Computed values

| Crystal | Space group | Case | Theory | Remark | Result | observed |
|---|---|---|---|---|---|---|
| L12 Pt3In | Pm-3m | - | TASK | - | DOS within ~0.4 eV of EF 0.634 states/eV per atom | - |
| CaCuGe₂SiSr | Fmmm | neutral Ca_{Sr} defect, 24-atom cell | HSE06 | - | DOS within ~0.4 eV of EF 0.158 states/eV per atom | - |
| AuCo₂Hf₅ | I4/mcm | neutral Au_{Co} defect, 32-atom cell | HSEsol | - | DOS within ~0.4 eV of EF 0.642 states/eV per atom | - |
| Ni5Ge3 | P63/mcm | Si substituting for Ge, 1 in 12 | r2SCAN | - | DOS within ~0.4 eV of EF 0.386 states/eV per atom | - |
| WSiC2 | R3m | neutral W vacancy, 28-atom cell | LDA | - | DOS within ~0.4 eV of EF 0.378 states/eV per atom | - |
| PtTe | R3̄m | - | TM | - | DOS within ~0.4 eV of EF 0.449 states/eV per atom | - |
| Se₃V₂ | Cm | Mn_{V} defect (site 2 of 3), 1 in 12 | PBEsol | doubtful: the moment doesn't fit the electron count, so bands are partly filled on this k-mesh | DOS within ~0.4 eV of EF 0.675 states/eV per atom; spin polarization near EF 14.97 %; M_tot per cell 9.085 μB; maximum site-projected spin moment 3.884 μB | - |
| BrClTh | P2₁/m | Se_{Br} defect, 1 in 8 | r2SCAN+D3(BJ) | - | DOS within ~0.4 eV of EF 0.440 states/eV per atom | - |
| NbTi₂Zn | I4/mmm | neutral V_{Ti} defect, 36-atom cell | r2SCAN | - | DOS within ~0.4 eV of EF 0.934 states/eV per atom | - |
| Sc₅Si₂Te₂ | Cmce | - | r2SCAN | - | DOS within ~0.4 eV of EF 0.800 states/eV per atom | - |
| YZrPSe | R3m | - | r2SCAN | - | DOS within ~0.4 eV of EF 0.327 states/eV per atom | - |
| LaPd₄Zn | Cmmm | neutral V_{Pd} defect (8-fold site), 36-atom cell | r2SCAN | - | DOS within ~0.4 eV of EF 0.342 states/eV per atom | - |
| CIn₂La₆ | Fm3̄m | Zn_{In} defect, 1 in 8 | r2SCAN | - | DOS within ~0.4 eV of EF 0.956 states/eV per atom | - |
| Cu₂RhZn₅ | C2/m | neutral V_{Zn} defect (next to 4 Cu, 2 Rh and 6 Zn), 32-atom cell | r2SCAN | - | DOS within ~0.4 eV of EF 0.275 states/eV per atom | - |
| Ni₃S₂Se₂Sn | C2 | neutral V_{S} defect, 32-atom cell | r2SCAN | - | DOS within ~0.4 eV of EF 0.794 states/eV per atom | - |
| cubic perovskite FeO₃Sr | Pm3̄m | - | MS2 | - | DOS within ~0.4 eV of EF 0.224 states/eV per atom; spin polarization near EF -30.63 %; maximum site-projected spin moment 2.963 μB | ordered moment 2.7 μB (cubic perovskite, for Fe, spiral order, near-stoichiometric oxygen) |
| As₄Ca₂NbNi₃ | C222 | P_{As} defect (site 3 of 3), 1 in 12 | PBEsol | - | DOS within ~0.4 eV of EF 0.486 states/eV per atom | - |
| Sr3Zn3Al | P-1 | neutral Zn vacancy (next to 1 Al and 1 Zn), 28-atom cell | r2SCAN+D4 | - | DOS within ~0.4 eV of EF 0.675 states/eV per atom | - |
| Mg₈SrZn₄ | I4/mmm | neutral Nᵢ defect, 52-atom cell | LDA | - | DOS within ~0.4 eV of EF 0.401 states/eV per atom | - |
| CoPtZn₂ | P4/mmm | Ni_{Zn} defect, 1 in 16 | r2SCAN | - | DOS within ~0.4 eV of EF 0.337 states/eV per atom; spin polarization near EF -26.45 %; M_tot per cell 13.17 μB; maximum site-projected spin moment 1.755 μB | - |
| Se₅Te₃VW₃ | Pm | - | r2SCAN+D3(BJ) | - | DOS within ~0.4 eV of EF 0.376 states/eV per atom | - |
| ReS₂Se₆W₃ | Pm | - | LDA | - | DOS within ~0.4 eV of EF 0.206 states/eV per atom | - |
| Nb₃S₄ | P6₃/m | - | rev-vdW-DF2 | - | DOS within ~0.4 eV of EF 0.443 states/eV per atom | - |
| AgGa₂Se₄ | P4̄2m | Cu_{Ag} defect, 1 in 4 | PBEsol | - | DOS within ~0.4 eV of EF 0.421 states/eV per atom | - |